We ran r2SCAN+rVV10 on a (001) superlattice of perovskite SrTiO3 and SrHfO3 (2 and 2 cation planes in turn, stress-free, space group Pmc21) (remark: not checked against measurements) and found that its average Sr bond length is 2.710 Å, its shortest Sr bond length is 2.518 Å, its ECoN(Sr) is 9.6, its greatest distance of any Sr atom from its ideal site is 0.23 Å, its average Ti bond length is 1.937 Å and its shortest Ti bond length is 1.862 Å.